[CHGNet 0.3.0 (machine-learned potential)] TlCu2TaS4 (Ama2), (001)-plane biaxial strain: -1.2%: ΔE vs. the undeformed cell = 0.535 meV/atom, mean in-plane stress (negative in compression) = -0.289 GPa